Simulation summary

## SiIN(C(CH3)(NCH(CH3)2))(CH(CH3)2) adsorbed on Ni-terminated δ-Ni2Si(100) (axes b < a < c)
rev-vdW-DF2 results
closest N(ads)–Ni(surf) contact: 1.97 Å
closest Si(ads)–Ni(surf) contact: 2.17 Å
shortest bond from adsorbate Si to surface Si: 2.77 Å
closest I(ads)–Ni(surf) contact: 2.57 Å
longest intra-adsorbate C-C bond length: 1.53 Å
longest C–N bond in the adsorbed species: 1.49 Å

## NH$_2$ on an otherwise clean Ni(111) surface, molecular adsorption, coverage 1.20 nm⁻²
r²SCAN+rVV10 results
shortest bond length between an N atom of the adsorbate and an Ni atom of the surface: 1.92 Å
maximum adsorption-induced N–H bond length change: -0.009 Å

## nitrogen adatom on the (110) face of NiAl with both aluminum and nickel in the terminating layer
rev-vdW-DF2 results
closest N(ads)–Ni(surf) contact: 1.88 Å
closest N(ads)–Al(surf) contact: 1.95 Å

## N$_2$ adsorbate on a clean NiSi(010) substrate, space group Pnma (No. 62, standard setting), b shortest, molecular adsorption, coverage 0.89 nm⁻²
rev-vdW-DF2 results
remark: may include a relaxation of the slab itself; the thin slab distorts; the surface is metastable, as it has a lower form
shortest bond length between an N atom of the adsorbate and an Ni atom of the surface: 1.88 Å